First-principles data

| crystal | symmetry | theory | D(E) averaged from about 0.4 eV below to about 0.4 eV above EF [states/eV per atom] | Voigt–Reuss–Hill shear modulus [GPa] | polycrystalline Young's modulus (Hill) [GPa] | highest zone-center phonon frequency of the computed cell [1/cm] | Hill-averaged Poisson ratio | longitudinal wave speed cL in a polycrystal [km s⁻¹] |
|---|---|---|---|---|---|---|---|---|
| AgPd2Sn | P4/mmm, #123 | PBEsol | 0.462 | 24.83 | 70.63 | 196.4 | 0.422 | 4.071 |